Simulation summary

HSE06 predicts that the (010) surface of Ba3Ga2Ge2 (Immm) (5.0 Å film) (remark: doubtful: it includes the strain energy of another functional's geometry) has a specific surface energy of 0.7 J/m².

HSE06 gives the (110) surface of Fr2TlRhF6 (Fm-3m) (6.5 Å film) a specific surface energy of 0.2 J/m².

mBEEF predicts that the (100) facet of ordered PbSe$_{0.4}$Te$_{0.6}$ (I4/mmm, tetragonal) (6.7-Å-thick slab) (remark: doubtful: it includes the strain energy of another functional's geometry) has a specific surface energy of 0.4 J/m².

PET-OMat-S (machine-learned potential) predicts that the (100) facet of Ga$_2$InP$_3$ (C2/m, monoclinic) (11.9-Å-thick slab) has a specific surface energy of 0.6 J/m².

r²SCAN gives the (101) surface of Mg4In5Ga (P4/mmm) (12.8 Å film) (remark: doubtful: the cells may differ in a second way, such as a distortion that only some of them made, so their differences needn't come from the stated change) a specific surface energy of 0.6 J/m².

HSE06 predicts that the (010) surface of ZrCuGa (Pnma) (8.3 Å film) (remark: doubtful: it includes the strain energy of another functional's geometry) has a specific surface energy of 1.9 J/m².

BEEF-vdW predicts that the (010) surface of InGaB2As4 (P1) (7.4 Å film) (remark: doubtful: it includes the strain energy of another functional's geometry) has a specific surface energy of 0.5 J/m².

r²SCAN predicts that the (100) facet of Pb$_2$MgSSe$_2$ (Imm2, orthorhombic) (4.1-Å-thick slab) has a specific surface energy of 0.3 J/m².

r2SCAN+rVV10 predicts that the (100) facet of PdMgSrGe$_2$ (I-4m2, tetragonal) (6.4-Å-thick slab) has a specific surface energy of 1.2 J/m².

HSEsol gives the (100) facet of Ga$_2$Zn$_2$Au$_5$ (C2/m, monoclinic) (13.8-Å-thick slab) (remark: doubtful: it includes the strain energy of another functional's geometry) a specific surface energy of 0.9 J/m².

HSE03+SOC predicts that the (10-10) facet of TaCaN$_2$ (R-3m, rhombohedral) (4.5-Å-thick slab) (remark: doubtful: it includes the strain energy of another functional's geometry) has a specific surface energy of 2.6 J/m².

r²SCAN gives the (100) facet of Ni$_3$Pt$_2$Fe$_2$ (C2/m, monoclinic) (12.2-Å-thick slab) (remark: doubtful: it includes the strain energy of another functional's geometry) a specific surface energy of 2.4 J/m².

r2SCAN+SOC predicts that the (100) facet of TaHfSi (P4/nmm, tetragonal) (11.3-Å-thick slab) has a specific surface energy of 2.6 J/m².

EAM (force field) predicts that the (110) surface of PtAg5 (P4/mmm) (8.0 Å film) has a specific surface energy of 1.1 J/m².

HSE06 gives the (100) facet of CuTaTi (P4/nmm, tetragonal) (6.4-Å-thick slab) (remark: doubtful: it includes the strain energy of another functional's geometry) a specific surface energy of 2.3 J/m².

r²SCAN predicts that the (101) facet of Pd$_4$RhY$_5$ (P4/mmm, tetragonal) (10.1-Å-thick slab) has a specific surface energy of 1.5 J/m².